Calculated properties

Q: What does r2SCAN with HSE06 band edges give for a Li_Zn center in Zn₃P₂S₈ (space group P4̄n2) (site 2a at 0 0 0, in the growth that favours it most) (remark: further charges may be stable)?
A: The defect formation energy ΔH_D,q (q = +1, E_F = E_V) is 1.39 eV, the defect formation energy ΔH_D,q (q = 0, E_F = E_V) is 0.86 eV and the defect formation energy ΔH_D,q (q = -1, E_F = E_V) is 1.50 eV.

Q: What does r²SCAN give for the (010) surface plane of lanthanum hafnium vanadium nitride La₂HfVN₅ (space group Cmc2₁) (terminated by N over N)?
A: The surface energy γ is 1.10 J/m^2.

Q: What does HSE give for an Au_Sn center in rutile SnO₂ (remark: further charges may be stable)?
A: The zero-phonon transition energy for hole capture by the q = 0 defect is 1.82 eV, the E_rel (h⁺ capture at q = 0) is 1.13 eV, the mean energy of the phonons coupled to hole capture by a centre of charge 0 is 62 meV, the lower bound to the Huang-Rhys S factor for hole capture at a centre in charge state 0 is 18.3, the ΔE_b (classical, nonradiative hole capture, q = 0) is 0.11 eV and the peak photon energy emitted if hole capture by the 0 charge state is radiative is 0.69 eV.

Task: estimate the r2SCAN+rVV10 result for the (001) surface of CuPt2F12 (space group P-1) (ending in F over F, F and Pt) (remark: The work function lies outside the usual range, so it may be wrong).
Answer: m_loc of the uppermost Cu sites 0.99 Bohr magnetons